pristine TiN(100) against an amorphous SiO2 surface carrying 4.1 OH groups per nm², initial uptake of tricarbonyl(1,3-cyclohexadiene)ruthenium after the inhibitor butanethiol (100 Pa; a layer with a one-molecule gap in each cell wherever it stays), precursor pressure at the surface 10 Pa | transition-state theory on r2SCAN+rVV10 (no better than guessing on published processes) (remark: this method missed its lab check on sticking probabilities; first steps on ideal surfaces, not a film's selectivity; one patch of a glass that a learned potential made; the limits are for a further step that takes 1 s or no time; the slab has a lower form; this approach missed its lab check on selectivity; uptake on SiO2 may be too low; uptake on TiN(100) is rough) | lower limit of the base-10 logarithm of the rate of uptake on TiN(100) relative to that on SiO2 at 150 °C: -24.9 | lower limit of the base-10 logarithm of the rate of uptake on TiN(100) relative to that on SiO2 at 250 °C: -20.4 | lower limit of the base-10 logarithm of the rate of uptake on TiN(100) relative to that on SiO2 at 350 °C: -17.3 | upper estimate of the log10 relative uptake rate, TiN (100) versus SiO2, at 150 °C: -17.1 | upper estimate of the log10 relative uptake rate, TiN (100) versus SiO2, at 250 °C: -11.7 | upper estimate of the log10 relative uptake rate, TiN (100) versus SiO2, at 350 °C: -10.2